{"compound": "Mg diffusion along the Σ9 (114)[11̄0] symmetric tilt grain boundary in bcc Mo", "method": "RPBE", "remark": "the same calculation in r2SCAN missed its lab check", "sum of migration energy along [221̄] and any defect formation energy [eV]": 3.56}
{"compound": "Mn diffusion along the coincidence interface of Ru(0001) with β-Si3N4(0001)", "system": "lattices matched 25:3 by surface cells, in-plane rotation 30°, Si₃N₄ lattice strained to fit by 2.6% and 2.6%", "method": "DFT (PBEsol)", "remark": "the same calculation in r2SCAN missed its lab check; an idealized interface", "sum of migration energy along [21̄1̄0] and any defect formation energy [eV]": 3.03, "sum of migration energy along [011̄0] and any defect formation energy [eV]": 3.03, "minimum activation energy over directions, referenced to bulk diffusion [eV]": -2.23, "difference between grain-boundary and bulk activation energies plus segregation energy (lowest-barrier direction) [eV]": -2.58}